crystal & system & functional & remark & ε(+1/0) − E$_{VBM}$(β-Ga$_{2}$O$_{3}$) [eV] \\
\hline
O vacancy near the amorphous Al$_{2}$O$_{3}$/β-Ga$_{2}$O$_{3}$(-201) interface & within a-Al$_{2}$O$_{3}$, 1.0 Å beyond interface 2, first shell of 3 Al & TASK & one site in one model; a metastable level in HSE06; the same calculation in HSE06 missed its lab check & 3.53 \\